First-principles data

HCOOH* → COOH* + H* step on ruthenium(10-15) carrying 2.4 preadsorbed N,N'-dimethylacetamidinate (Me-amd) ligands per nm², 1.69 nm² cell, Me-amd: N,N'-dimethylacetamidinate by rev-vdW-DF2 (remark: this method missed its lab check on clean surfaces' barriers; any barrier to entering the layer is left out; no saddle, as the path falls straight to the products) -> peak energy of the proposed reaction pathway with respect to the gaseous reactant -0.69 eV